Computed values

r2SCAN gives TiZn<sub>3</sub> (No. 194) an electrons per atom (filled shells, Ti 3d) of 3.5, a band centre from the Fermi level (filled shells, Ti 3d) of -1.51 eV, an electrons per atom (filled shells, Zn 3d) of 10 and a band centre from the Fermi level (filled shells, Zn 3d) of -7.54 eV.

r2SCAN gives TiCo<sub>5</sub>Ga<sub>2</sub> (No. 139) an electrons per atom (filled shells, Ti 3d) of 3.0, a band centre from the Fermi level (filled shells, Ti 3d) of -2.62 eV, an electrons per atom (filled shells, Co 3d) of 7.8, a band centre from the Fermi level (filled shells, Co 3d) of -2.62 eV, an electrons per atom (filled shells, Ga 4s) of 1.1 and a band centre from the Fermi level (filled shells, Ga 4s) of -7.62 eV.